Calculated properties

## trigonal Mo3N6TiZr2 [P312], neutral Zr monovacancy (VZr) (site 2 of 2), supercell size: 36 atoms, reference: pure elements
DFT (r2SCAN) results
defect formation energy: 2.92 eV

## tetragonal Te2V3 [I4/mmm], isolated sheet, 3 monolayers
PBEsol+DMFT results
largest lasting moment of a d shell in the paramagnet: 0.249 μB
largest instantaneous moment of a d shell: 1.937 μB
mass enhancement of the quasiparticles: 1.300

## tetragonal Fe2Pt3W [P4/mmm]
DFT (r2SCAN) results
net moment: 1.19 μB/atom

## orthorhombic CrNb2V [Cmmm]
DFT-PBEsol results
density of states within about 0.4 eV of the Fermi level: 1.355 states/eV per atom

## CoNi2, (001) film, about 10 Å thick, with Ru for the outermost Ni
HSE03 results
work function: 4.85 eV

## orthorhombic Ge4Ni4Sc3 [Immm]
DFT (LDA) results
density of states within about 0.4 eV of the Fermi level: 0.573 states/eV per atom

## inverse Heusler CoMn2Sb, neutral Sb antisite on the Co site (SbCo), supercell of 32 atoms
DFT (r2SCAN) results
remark: doubtful: the cell may not be fully relaxed
mean outward shift of the defect site's first shell of neighbours: 0.160 Å
largest shift of a host atom: 0.257 Å

## inverse spinel nickel aluminate [Imma], neutral Al antisite on the Ni site (AlNi), supercell size: 28 atoms, reference: pure elements
DFT-PBEsol results
defect formation energy: -4.26 eV

## Tl2Cu2HfSe4 [C2/m], (010) surface, 5.8 Å film
DFT (r2SCAN) results
electron affinity: 3.59 eV

## CdZnS2 [Pmc21], (110) surface, 10.2 Å film
hybrid DFT (HSE06) results
ionization energy: 6.56 eV

## monoclinic AlAsCa2Ge (010) [P21/m], 16.9 Å thick
DFT-PBEsol results
surface energy: 0.89 J/m2

## laitakarite (Bi4Se3), P substitutional on Bi (PBi) (3-fold site), 1 in every 16 substituted
vdW-DF3-opt1 results
remark: doubtful: it includes the strain energy of another functional's geometry
substitution energy: 0.34 eV